DFT results

monoclinic TiMn2S6 (space group C2/m) was studied in r2SCAN+rVV10, where its lattice constant a equals 14.96 Å, its lattice constant b equals 3.373 Å, its lattice constant c equals 7.071 Å, its density equals 3.403 g/cm³, its mean distance to the nearest neighbour equals 2.347 Å and its β of the conventional cell equals 106.8 °. A neutral P antisite on the In site (site 3 of 5) in monoclinic In5AlP3Sb3 (space group Cm) (pure-element reservoirs, 36-atom supercell) was studied in optPBE-vdW (remark: doubtful: it includes the strain energy of another functional's geometry), where its formation energy equals 1.59 eV.